DFT results

Q: What does optB88-vdW//rev-vdW-DF2 give for the surface step CH3OH* → CH3* + OH* on aluminum/copper-terminated θ-CuAl2(101) (remark: the same calculation in rev-vdW-DF2 missed its lab check)?
A: The activation energy (Ea) relative to the adsorbed reactant state is 1.06 eV and the TS energy vs. gas-phase reactant is 0.32 eV.

Q: What does r2SCAN+rVV10//rev-vdW-DF2 give for the reaction H2* → 2 H* on I-precovered (5.6 nm⁻²), Al-terminated RuAl(100) (1.07 nm² cell) (remark: the same calculation in rev-vdW-DF2 missed its lab check on clean surfaces' barriers; a stray imaginary mode, so a lower structure may lie near)?
A: The activation energy (Ea) relative to the adsorbed reactant state is 0.89 eV.

Task: estimate the RPBE//rev-vdW-DF2 result for the reaction HCOOH* → HCO* + OH* on Rh(111) precovered with 1.9 acac per nm² (1.57 nm² cell, acac: acetylacetonate).
Answer: activation energy (Ea) relative to the adsorbed reactant state 0.67 eV and reverse reaction barrier with respect to separately adsorbed products 0.32 eV

Task: estimate the rev-vdW-DF2 result for the reaction Ru(C6H6)(chd)* → Ru(C6H6)* + chd* on Ru(10-15) precovered with 1.2 chd per nm² (1.69 nm² cell, chd: 1,3-cyclohexadiene) (remark: this method missed its lab check on clean surfaces' barriers; an adsorbate's ring lies on the surface, and has nearly left its metal; DFT didn't follow the whole path).
Answer: activation energy (Ea) relative to the adsorbed reactant state 0.11 eV

Q: What does rev-vdW-DF2 give for CH3NCH(ads) → CH2NCH(ads) + H(ads) on Si-terminated IrSi(011), axes b < a < c, at an Si precoverage of 7.6 nm⁻² (1.57 nm² cell) (remark: this method missed its lab check on clean surfaces' barriers; the surface itself rearranges)?
A: The activation energy (Ea) relative to the adsorbed reactant state is 1.13 eV, the reverse reaction barrier with respect to separately adsorbed products is 0.76 eV and the TS energy shift, covered minus clean surface, gas-referenced is -1.00 eV.

Q: What does rev-vdW-DF2 give for the reaction SiH3N(CH3)2* → N(CH3)2* + SiH3* on Ru/Si-terminated CsCl-type RuSi(110) precovered with 7.2 Cl per nm² (0.97 nm² cell) (remark: this method missed its lab check on clean surfaces' barriers; the surface itself rearranges; the layer rearranges into a higher form than its reference, and a lower one may exist; the barrier may be too high, as the path starts above the reactants' lowest state; only an estimate, as no saddle converged)?
A: The activation energy (Ea) relative to the adsorbed reactant state is 2.85 eV.

Task: estimate the optB88-vdW//rev-vdW-DF2 result for the reaction Mo(N(CH3)2)4* → Mo(CH3NCH2)(N(CH3)2)3* + H* on Mo(321) precovered with 3.0 N(CH3)2 per nm² (1.67 nm² cell) (remark: the same calculation in rev-vdW-DF2 missed its lab check on clean surfaces' barriers).
Answer: activation energy (Ea) relative to the adsorbed reactant state 0.56 eV, TS energy vs. gas-phase reactant -1.53 eV and TS energy shift, covered minus clean surface, gas-referenced 2.21 eV

Q: What does r2SCAN+rVV10//rev-vdW-DF2 give for the decomposition of WCl5* to WCl4* + Cl* over silicon-terminated tetragonal WSi2(112) with preadsorbed iodine (5.6 atoms/nm²) (1.24 nm² cell) (remark: the same calculation in rev-vdW-DF2 missed its lab check on clean surfaces' barriers; the surface itself rearranges; the layer rearranges into a higher form than its reference, and a lower one may exist; the layer has a lower arrangement that the search missed; may include a further rebuilding of the surface)?
A: The activation energy (Ea) relative to the adsorbed reactant state is 0.28 eV.

Task: estimate the optB88-vdW//rev-vdW-DF2 result for the reaction Ir(hfac)(CO)2* → Ir(CO)2* + hfac* on Ir(111) precovered with 5.0 O per nm² (1.61 nm² cell, hfac: hexafluoroacetylacetonate) (remark: the same calculation in rev-vdW-DF2 missed its lab check on clean surfaces' barriers; the barrier may be far too high, as the path may not begin at the reactant's lowest pose; DFT didn't follow the whole path).
Answer: activation energy (Ea) relative to the adsorbed reactant state 1.51 eV and TS energy vs. gas-phase reactant -0.98 eV

Q: What does RPBE//rev-vdW-DF2 give for the reaction Ti(cyclo[CCHCHCHCH])(Cp)* → Ti(Cp)* + cyclo[CCHCHCHCH]* on Si/Ti-terminated Ti5Si3(0001) (remark: the program warned about an electronic state; an adsorbate's ring lies on the surface, and has nearly left its metal; the path may rise further; only an estimate, as no saddle converged)?
A: The activation energy (Ea) relative to the adsorbed reactant state is 1.00 eV.

Task: estimate the optB88-vdW//rev-vdW-DF2 result for the reaction Zr(cyclo[CCHCHCHCH])CpCl2* → ZrCpCl2* + cyclo[CCHCHCHCH]* on Al-terminated D023-ZrAl3(110) (remark: the same calculation in rev-vdW-DF2 missed its lab check).
Answer: activation energy (Ea) relative to the adsorbed reactant state 0.39 eV

Q: What does RPBE//rev-vdW-DF2 give for the elementary step cyclo[CH2CH2CH2CH2CHCH]* → cyclo[CH2CH2CH2CHCHCH]* + H* on h-MoSi2(10-11) with Si termination?
A: The activation energy (Ea) relative to the adsorbed reactant state is 1.80 eV and the TS energy vs. gas-phase reactant is 1.29 eV.

Q: What does optB88-vdW//rev-vdW-DF2 give for H–N bond cleavage in adsorbed NH, leaving H* and N*, on NiAl(100) with Al termination (remark: the same calculation in rev-vdW-DF2 missed its lab check)?
A: The activation energy (Ea) relative to the adsorbed reactant state is 1.66 eV.

Task: estimate the rev-vdW-DF2 result for the dissociation step Co(CO)3(NO)(ad) → Co(CO)2(NO)(ad) + CO(ad) on Co/Si-terminated CoSi(100) precovered with 13.7 × 10¹⁴ Si atoms/cm² (1.17 nm² cell) (remark: this method missed its lab check on clean surfaces' barriers; an adsorbed state may be short-lived).
Answer: activation energy (Ea) relative to the adsorbed reactant state 0.57 eV

Task: estimate the rev-vdW-DF2 result for H loss from BH2N(C(CH3)(NCH(CH3)2))(CH(CH3)2)* on Co(0001) to give BHN(C(CH3)(NCH(CH3)2))(CH(CH3)2)* and H* (remark: this method missed its lab check; a lower, chelated state may have been missed).
Answer: activation energy (Ea) relative to the adsorbed reactant state 0.40 eV

Task: estimate the RPBE//rev-vdW-DF2 result for the reaction Co(tmeda)Cl2* → CoCl2* + tmeda* on Si-terminated CoSi2(111) precovered with 5.4 CH3 per nm² (1.49 nm² cell, tmeda: tetramethylethylenediamine) (remark: the surface itself rearranges; DFT didn't follow the whole path).
Answer: activation energy (Ea) relative to the adsorbed reactant state 1.14 eV and TS energy shift, covered minus clean surface, gas-referenced 1.05 eV